{"compound": "cubic VCr4Al", "space_group": "F-43m, cubic", "system": "tungsten-for-chromium substitution (W_Cr), 1 in 16", "method": "vdW-DF-cx", "remark": "doubtful: it includes the strain energy of another functional's geometry", "ΔE_sub [eV]": 0.8}
{"compound": "Cu3PSe4", "space_group": "Pmn21", "system": "C substituting for Se (site 2 of 3), 1 in 16", "method": "MACE-MPA-0 (machine-learned potential)", "ΔE_sub [eV]": 2.3}